Simulation summary

Formula	Symmetry	System	Theory	Remark	Result
HfGaAl2	I4/mmm	Cd substituting for Al, 1 in 18	r2SCAN	-	lattice parameter along the a axis 3.893 angstrom; unit cell dimension c 9.060 angstrom; average distance from the dopant site to its 12 nearest neighbors 2.934 angstrom; volume change per atom 0.960 %
BaFeCuGa5	C2/m	-	HSE06	doubtful	formation energy -0.2 eV/atom